Formula & Space group & System & Functional & Remark & Result \\
\hline
Sr2Au3AgGa4 & C222 & Cu substituting for Au (5-fold site), 1 in 9 & LDA & - & density of electronic states g(E) within roughly 0.4 eV on either side of the Fermi level 0.452 states/eV per atom \\
A15 Mo$_{3}$Si & Pm-3n & In$_{\mathrm{Si}}$ center, 25% In-doped & LDA & - & density of electronic states g(E) within roughly 0.4 eV on either side of the Fermi level 0.487 states/eV per atom \\
TiTaAl$_{4}$ & I-4m2 & Cd$_{\mathrm{Al}}$ center (next to 8 Al and 4 Ti), on 1 of 16 sublattice sites & HSE12s & - & density of electronic states g(E) within roughly 0.4 eV on either side of the Fermi level 0.387 states/eV per atom \\
Ca$_{2}$Pt$_{4}$Zn$_{3}$Sn & P-4m2 & Li$_{\mathrm{Zn}}$ center (5-fold site), on 1 of 12 sublattice sites & r²SCAN & - & density of electronic states g(E) within roughly 0.4 eV on either side of the Fermi level 0.353 states/eV per atom \\
Ca$_{2}$AlF$_{8}$ & C2/m & - & mBEEF & - & density of electronic states g(E) within roughly 0.4 eV on either side of the Fermi level 1.099 states/eV per atom \\
NbW$_{3}$Mo$_{2}$C$_{3}$ & P3m1 & V$_{\mathrm{Mo}}^{×}$ center (site 1 of 2), 36-atom host supercell & rev-vdW-DF2 & - & density of electronic states g(E) within roughly 0.4 eV on either side of the Fermi level 0.461 states/eV per atom \\
TiTa$_{2}$Mo$_{3}$ & P4/mmm & - & r²SCAN & - & density of electronic states g(E) within roughly 0.4 eV on either side of the Fermi level 1.076 states/eV per atom \\
Co$_{3}$Ag & P-6m2 & Mg$_{\mathrm{Ag}}$ center, on 1 of 9 sublattice sites & r2SCAN+rVV10 & doubtful: the cells may differ in a second way, such as a distortion that only some of them made, so their differences needn't come from the stated change & density of electronic states g(E) within roughly 0.4 eV on either side of the Fermi level 0.759 states/eV per atom; M$_{tot}$ per cell 50.22 Bohr magnetons; largest atomic spin magnetic moment 2.036 Bohr magnetons \\
YCuZnAl$_{2}$ & I4mm & Al$_{\mathrm{Y}}^{×}$ center, 25-atom host supercell & GGA-PBEsol & doubtful: the average over energy may be far from the value at the Fermi level itself, and can even change the other way & density of electronic states g(E) within roughly 0.4 eV on either side of the Fermi level 0.373 states/eV per atom \\
ordered MoSe$_{0.5}$Te$_{1.5}$ & - & V$_{\mathrm{Te}}^{×}$ center (site 1 of 3) in a sheet, 36-atom host supercell & r²SCAN & - & density of electronic states g(E) within roughly 0.4 eV on either side of the Fermi level 0.298 states/eV per atom \\
Fe$_{2}$CoAl$_{4}$ & I4/mmm & - & r²SCAN & doubtful: the average over energy may be far from the value at the Fermi level itself, and can even change the other way & density of electronic states g(E) within roughly 0.4 eV on either side of the Fermi level 0.694 states/eV per atom \\
Sc$_{5}$In$_{2}$Al & Fmmm & Zn$_{\mathrm{Al}}$ center, on 1 of 4 sublattice sites & r²SCAN & - & density of electronic states g(E) within roughly 0.4 eV on either side of the Fermi level 1.088 states/eV per atom \\
Ba$_{2}$Ag$_{4}$Sn$_{3}$Ge & P-4m2 & Ge$_{\mathrm{i}}^{×}$ center, 30-atom host supercell & r²SCAN & - & density of electronic states g(E) within roughly 0.4 eV on either side of the Fermi level 0.415 states/eV per atom \\
Nb$_{2}$Mo$_{16}$C$_{9}$ & Cm & pair in the far arrangement & r2SCAN-L & - & density of electronic states g(E) within roughly 0.4 eV on either side of the Fermi level 0.617 states/eV per atom \\
CaCo2In9 & P6/mmm & Fe substituting for Co, 1 in 6 & r²SCAN & - & density of electronic states g(E) within roughly 0.4 eV on either side of the Fermi level 0.321 states/eV per atom \\
Ag$_{5}$CuSn$_{2}$ & Fmm2 & V$_{\mathrm{Ag}}^{×}$ center (site 2 of 5), 32-atom host supercell & GGA-PBEsol & - & density of electronic states g(E) within roughly 0.4 eV on either side of the Fermi level 0.287 states/eV per atom \\
BaMgCuAs$_{2}$ & I-4m2 & V$_{\mathrm{Cu}}^{×}$ center, 25-atom host supercell & GGA-PBEsol & - & density of electronic states g(E) within roughly 0.4 eV on either side of the Fermi level 0.484 states/eV per atom \\
Pt$_{2}$CuIn$_{4}$ & R-3m & - & optB88-vdW & - & density of electronic states g(E) within roughly 0.4 eV on either side of the Fermi level 0.439 states/eV per atom \\
NiCo$_{2}$Te$_{4}$ & I4$_{1}$/amd & - & revTPSS & - & density of electronic states g(E) within roughly 0.4 eV on either side of the Fermi level 0.427 states/eV per atom \\
Pd$_{6}$Au$_{5}$In & Immm & V$_{\mathrm{Pd}}^{×}$ center (next to 6 Au, 2 In and 4 Pd), 36-atom host supercell & TASK & - & density of electronic states g(E) within roughly 0.4 eV on either side of the Fermi level 0.379 states/eV per atom \\
PbCuTe2 & P4/nmm & - & OFR2 & - & density of electronic states g(E) within roughly 0.4 eV on either side of the Fermi level 0.243 states/eV per atom \\
Ca$_{2}$Pt$_{3}$InGa$_{4}$ & C222 & Ge$_{\mathrm{Ga}}$ center (site 1 of 3), on 1 of 12 sublattice sites & optB88-vdW & - & density of electronic states g(E) within roughly 0.4 eV on either side of the Fermi level 0.453 states/eV per atom \\
Mg$_{2}$RhAl$_{3}$ & P6$_{3}$/mmc & Mg$_{\mathrm{Rh}}^{×}$ center, 36-atom host supercell & r²SCAN & - & density of electronic states g(E) within roughly 0.4 eV on either side of the Fermi level 0.331 states/eV per atom \\
Sr$_{2}$Au$_{6}$Ge$_{3}$ & P31m & In$_{\mathrm{Au}}$ center (3-fold site), on 1 of 18 sublattice sites & GGA-PBEsol & - & density of electronic states g(E) within roughly 0.4 eV on either side of the Fermi level 0.378 states/eV per atom \\